HgCdTe2(001) [zincblende (100)] deposited on AgInTe2(001) by r2SCAN+rVV10 (remark: not checked against measurements) -> valence offset (film less substrate) -0.21 eV, conduction offset (film less substrate) -0.54 eV
HfSe2(0001) deposited on SrGeTeO6(0001) by r2SCAN+rVV10 with HSE06 band edges -> valence offset (film less substrate) 0.30 eV, conduction offset (film less substrate) -3.95 eV
AlGaAs2(112) [zincblende (110)] deposited on CuAlSe2(110), lattice match 2 by r2SCAN+rVV10 with HSE06 band edges (remark: not checked against measurements) -> valence offset (film less substrate) 0.51 eV, conduction offset (film less substrate) -0.05 eV
GaAs(110) deposited on Si(110), lattice match 3 by HSE (remark: this method missed its lab check) -> valence offset (film less substrate) 0.01 eV, conduction offset (film less substrate) 0.22 eV [expt.: the interface of Si with GaAs: valence band offset = 0.05 eV (Si's edge is the higher, (110) face, amorphous Si on GaAs(110), photoemission), conduction band offset = 0.19 eV (GaAs's edge is the higher, (110) face, amorphous Si on GaAs(110), photoemission)]
Imma Zn2SnO4(101) [spinel (111)] on Fm-3m HfO2(111) by r2SCAN+rVV10 with HSE06 band edges -> valence offset (film less substrate) 2.33 eV, conduction offset (film less substrate) -0.29 eV
trigonal Si3N4(10-10) deposited on hexagonal GaN(11-20) by r2SCAN+rVV10 with HSE06 band edges -> valence offset (film less substrate) 0.39 eV, conduction offset (film less substrate) 3.33 eV [expt.: the interface of GaN with Si3N4: valence band offset = 0.4 eV (Si3N4's edge is the higher, (0001) face, type II alignment, on GaN (0001), photoemission), conduction band offset = 2.5 eV (Si3N4's edge is the higher, MBE film, in situ XPS)]
P4/nmm AgLaOS(001) on Immm Sr2PdO3(001) by r2SCAN+rVV10 with HSE06 band edges -> valence offset (film less substrate) 0.33 eV, conduction offset (film less substrate) 0.69 eV
Si(100) deposited on RuSe2(100) by r2SCAN+rVV10 with HSE06 band edges -> valence offset (film less substrate) 1.05 eV, conduction offset (film less substrate) 0.94 eV
hexagonal MoS2(0001) deposited on AlSb(111)B by r2SCAN+rVV10 with HSE06 band edges -> valence offset (film less substrate) -0.85 eV, conduction offset (film less substrate) -0.95 eV
F-43m AlAs(100) on R-3 La4Ti3O12(10-14) by r2SCAN+rVV10 with HSE06 band edges -> valence offset (film less substrate) 3.33 eV, conduction offset (film less substrate) 0.81 eV
F-43m AlAs(110) on I-42d ZnGeAs2(110), fit 4 by r2SCAN+rVV10 with dielectric-dependent hybrid r2SCAN band edges (remark: this method missed its lab check) -> valence offset (film less substrate) -0.72 eV, conduction offset (film less substrate) 0.54 eV
Zn2SnO4(001) [spinel (100)] deposited on Ba2PdF6(100) by r2SCAN+rVV10 with HSE06 band edges -> valence offset (film less substrate) 1.95 eV, conduction offset (film less substrate) 0.74 eV
P21/c GeS2(001) on R-3m NaYS2(0001) by r2SCAN+rVV10 with HSE06 band edges -> valence offset (film less substrate) -2.38 eV, conduction offset (film less substrate) -2.10 eV
BaSb2O6(11-20) deposited on LiAlSi(100) by r2SCAN+rVV10 with HSE06 band edges -> valence offset (film less substrate) -4.04 eV, conduction offset (film less substrate) 0.36 eV
BaGeF6(01-12) deposited on ScF3(110) by r2SCAN+rVV10 with HSE06 band edges -> valence offset (film less substrate) 0.34 eV, conduction offset (film less substrate) 0.10 eV
RbSmO2(10-14) deposited on AlP(110) by r2SCAN+rVV10 with HSE06 band edges (remark: 4f levels left out) -> valence offset (film less substrate) -1.80 eV, conduction offset (film less substrate) 0.82 eV
Pnma GeSe(100) on Pmn21 Cu2ZnSiS4(010) by r2SCAN+rVV10 with HSE06 band edges -> valence offset (film less substrate) 0.49 eV, conduction offset (film less substrate) -0.87 eV
P-43m Cu3VSe4(100) on Fd-3m C(100) by r2SCAN+rVV10 with HSE06 band edges -> valence offset (film less substrate) 0.66 eV, conduction offset (film less substrate) -2.94 eV
ZnTiO3(10-14) deposited on cubic HfO2(110) by r2SCAN+rVV10 with HSE06 band edges -> valence offset (film less substrate) -0.74 eV, conduction offset (film less substrate) -1.41 eV
Rb2S(110) deposited on CuBr(110) by r2SCAN+rVV10 with HSE06 band edges -> valence offset (film less substrate) -1.19 eV, conduction offset (film less substrate) -0.42 eV
AlP(110) deposited on Ga2AsP(100) [zincblende (110)] by r2SCAN+rVV10 with dielectric-dependent hybrid r2SCAN band edges (remark: not checked against measurements) -> valence offset (film less substrate) -1.11 eV, conduction offset (film less substrate) -0.41 eV
Pnma Mg2SiO4(100) on C2/c SrGa4O7(100) by r2SCAN+rVV10 with HSE06 band edges -> valence offset (film less substrate) 0.62 eV, conduction offset (film less substrate) 3.03 eV
ThOS(001) deposited on CaTiO3(010) by r2SCAN+rVV10 with HSE06 band edges -> valence offset (film less substrate) -0.37 eV, conduction offset (film less substrate) -2.45 eV
P-3m1 La2O3(0001) on I-42d MgSiAs2(110) by r2SCAN+rVV10 with HSE06 band edges -> valence offset (film less substrate) -1.88 eV, conduction offset (film less substrate) 1.64 eV
hexagonal MoTe2(0001) deposited on AlF3(0001) by r2SCAN+rVV10 with HSE06 band edges -> valence offset (film less substrate) 9.12 eV, conduction offset (film less substrate) -0.42 eV
Ba3Nb2O8(0001) deposited on Ba4Ta2O9(0001) by r2SCAN+rVV10 with HSE06 band edges -> valence offset (film less substrate) -0.95 eV, conduction offset (film less substrate) -0.36 eV
P-3m1 AgScSe2(0001) on F-43m BAs(111)B by r2SCAN+rVV10 with HSE06 band edges -> valence offset (film less substrate) -0.38 eV, conduction offset (film less substrate) -0.78 eV
Fm-3m K2Te(110) on Ia-3 In2O3(110) by r2SCAN+rVV10 with HSE06 band edges -> valence offset (film less substrate) 1.57 eV, conduction offset (film less substrate) 1.75 eV
AlAs(110) deposited on InGaP2(100) [zincblende (110)], lattice match 2 by HSE (remark: not checked against measurements) -> valence offset (film less substrate) -0.17 eV, conduction offset (film less substrate) 0.02 eV
ZnGeP2(110) deposited on GaP(110) by r2SCAN+rVV10 with dielectric-dependent hybrid r2SCAN band edges (remark: not checked against measurements) -> valence offset (film less substrate) 0.16 eV, conduction offset (film less substrate) -0.27 eV
HfSiO4(100) deposited on NbO2(100) by r2SCAN+rVV10 with HSE06 band edges -> valence offset (film less substrate) -3.63 eV, conduction offset (film less substrate) 2.14 eV
Pnma YCrO3(110) on R-3 ZnPdF6(01-12) by r2SCAN+rVV10 with HSE06 band edges -> valence offset (film less substrate) 1.73 eV, conduction offset (film less substrate) 2.26 eV